Crystal & Space group & System & Theory & Remark & Harmonic average of the effective mass of holes over crystal directions [mₑ] \\
\hline
TiF2Cl2 & Cmmm & - & LDA & doubtful & 1.435 \\
Sc$_{2}$InN$_{3}$ & P$\bar{3}$m1 & (10$\bar{1}$0) biaxial strain, ε$_{∥}$ = +2%, ε$_{⊥}$ = 0 & r2SCAN+D3(BJ) & - & 0.444 \\